Calculated properties

O vacancy close to the Ge(001)/GeO₂ interface, 2-coordinated site (all Ge) in amorphous GeO₂, 4.9 Å away from interface 2 by r2SCAN (remark: one site in one model; a metastable level in HSE06; the same calculation in HSE06 missed its lab check) => thermodynamic charge-state transition energy (-1/-2) from the top of the germanium valence band 0.08 eV